{"compound": "wurtzite AlN alloyed with Zn and Zr at 8.33% and 8.33% of the cation sites, respectively", "system": "(0001) epitaxial film, -2% biaxial strain, alloy modeled by one Al40Zn4Zr4N48 SQS", "method": "r2SCAN+rVV10", "cell volume per cation [Å^3]": 21.17, "c/a lattice parameter ratio": 1.639, "average internal parameter u": 0.3785, "mean in-plane stress (tensile positive) [GPa]": -9.0}
{"compound": "1 ML H(fcc)/Ru(0001)", "system": "C atom (in C9H24NO3Si, which has no bond to the surface; bonded to 2 H and 2 C) of reacted (3-aminopropyl)triethoxysilane (turned into C9H24NO3Si (with H from the slab, with no bond to the surface)), surface coverage 0.63 nm⁻²", "method": "RPBE ΔSCF on r2SCAN+rVV10 geometries", "remark": "not checked against measurements; other products may be lower; the hole is probably overscreened in this small cell", "core-level C 1s binding-energy shift (relative to C bonded to 2 H and 2 C in gaseous APTES, after adding the adsorbate-free surface's work function) [eV]": 0.90}
{"compound": "CH3N(CH2)CH2 adsorbed on the Al/Ir-terminated IrAl(110) surface", "method": "rev-vdW-DF2", "nearest-neighbour C_ads–Ir_surf distance [Å]": 2.14, "nearest-neighbour N_ads–Al_surf distance [Å]": 2.01, "maximum C–N bond distance in the adsorbate [Å]": 1.50}
{"compound": "gas-phase dissociative electron attachment e⁻ + TiCp(OH)3 → TiCp(OH)2 + OH⁻", "method": "r2SCAN-D4//ωB97X-D3(BJ)", "remark": "not checked against measurements", "thermochemical threshold at 0 K [eV]": 2.56}
{"compound": "Zn/Hf co-doped zinc-blende AlN (8.33% Zn and 8.33% Hf, as fractions of cation sites)", "system": "no applied stress, one SQS realization with cell contents Al40Zn4Hf4N48", "method": "r2SCAN+rVV10", "effective coordination number of Al": 4.0, "mean bond distance of Al to its bonded neighbours [Å]": 1.895, "effective coordination number of Hf": 4.0, "mean bond distance of Hf to its bonded neighbours [Å]": 2.029, "effective coordination number of Zn": 4.0, "mean bond distance of Zn to its bonded neighbours [Å]": 2.033}
{"compound": "reaction Al(CH3CH(CH3)O)(N(CH3)2)2* → Al(CH3CH(CH3)O)(N(CH3)2)* + N(CH3)2* on Al-terminated Al3Ti(110)", "method": "optB88-vdW//rev-vdW-DF2", "remark": "this method puts whole depositions too far uphill", "ΔE of reaction with adsorbates at infinite separation [eV]": 0.00}
{"compound": "B4 zinc(II) oxide", "system": "pair made of substitutional tin on the zinc site and a hydrogen interstitial defect, charge +1, atom: Zn with 4 O at 1.94 to 2.03 Å, 2.3 Å from the defect", "method": "r2SCAN ΔSCF", "remark": "such values missed their lab check, which had only other elements", "ΔEB(Zn 2p) relative to the perfect crystal [eV]": 0.69, "initial-state Zn 2p binding-energy shift with respect to the pristine crystal [eV]": 0.79, "ΔEB(Zn 2p) due to final-state effects (vs. the pristine host) [eV]": -0.10}
{"compound": "In-Ga-Zn oxide (amorphous, 3:2:1 metal atomic ratio)", "system": "O atom (bonded to 2 In and 2 Ga; 3.61 Å from the defect) at interstitial H (charge +1; as a hydroxyl; nearest metals Zn at 2.4 Å, Ga at 2.5 Å, In at 2.6 Å, In at 2.9 Å and Ga at 3.0 Å)", "method": "DFT (r2SCAN)", "remark": "not checked against measurements; a learned potential made the glass; without the cell's charged background, about 0.2 eV higher per unit of positive charge; with the core hole its sign may differ", "initial-state oxygen 1s core-electron binding energy minus its mean value in the film without defects [eV]": 0.52, "initial-state ΔBE(O 1s) vs. the same atom without the defect [eV]": 0.13}
{"compound": "the gas-phase abstraction Ni(acac)2 + H → Ni(CH3C(O)CHC(CH2)O)(acac) + H2", "system": "acac: acetylacetonate", "method": "PW6B95-D3(BJ)//ωB97X-D3(BJ)", "remark": "the same calculation in ωB97M-V missed its lab check on activation energies; a ground state's spin is unsure", "enthalpy of activation at 298 K relative to the separated reactants on the quartet path [kJ mol⁻¹]": 18.4}
{"compound": "elemental silicon-I", "system": "pair made of a substitutional zinc dopant and a copper interstitial defect, charge 0, spin 1/2, about Cs symmetry, nucleus: Si with 3 Si at 2.34 to 2.36 Å, 1 Cu at 2.53 Å and 1 Zn at 2.55 Å, with the most spin, mean of 2 alike", "method": "hybrid DFT (HSE06)", "integrated spin magnetization in the atom's Voronoi volume [electrons]": 0.168, "s contribution to the site's PAW-sphere spin magnetisation [electrons]": 0.009, "integrated p spin density inside the atomic PAW sphere [electrons]": 0.070, "Nd↑ − Nd↓ in the atom's PAW sphere [electrons]": 0.001}
{"compound": "W native oxide, modeled as a-WO3 with 4.1 OH/nm²", "system": "reaction O-H* + Ru(dmpd)2 → O-Ru(dmpd)* + Hdmpd (Ru(dmpd)2 = bis(2,4-dimethylpentadienyl)ruthenium), supercell area of 1.46 nm²", "method": "r2SCAN+rVV10", "remark": "one patch of a glass that a learned potential made", "interatomic distance across the newly formed Ru–O bond in the relaxed product [Å]": 2.04}
{"compound": "gas-phase reaction WO2Et2 → WO2Et + Et", "method": "r2SCAN-D4//PBE0-D3(BJ)", "BDE at 298 K [kJ mol⁻¹]": 291.4}